Calculated properties

YAu (B2) with the Au-richness parameter set to 0.73 by our DFT code (PBE, five facets) → {100} area fraction 1.45 %, workfunction spread 173 meV, averaged surface stress 1.09 N/m
HfRu (B2) with the Ru-richness parameter set to 0.9 by PBE surface energies in the Wulff construction → {100} area fraction 0.0527 %, dominant-facet area fraction 52.4 %
ZrOs (B2) with the Os-richness parameter set to 0.25 by PBE surface energies in the Wulff construction → {100} area fraction 10.6 %
ScPt (B2) at Pt richness 0.9 by VASP (PBEsol) → {100} area fraction 0.00613 %, dominant-facet area fraction 98.8 %, mean electron work function 3.70 eV
RuAl (B2) with the Al-richness parameter set to 0.8 by VASP (PBEsol) → {100} area fraction 92.3 %, workfunction spread 11 meV, averaged surface stress -1.67 N/m
ScIr (B2) with the Ir-richness parameter set to 0 by our DFT code (PBE, five facets) → {100} area fraction 43.0 %, mean electron work function 3.28 eV, averaged surface stress 1.57 N/m
AuMg (B2) at Mg richness 0.7 by VASP (PBEsol) → {100} area fraction 16.4 %, mean electron work function 3.94 eV, workfunction spread 256 meV, averaged surface stress 1.52 N/m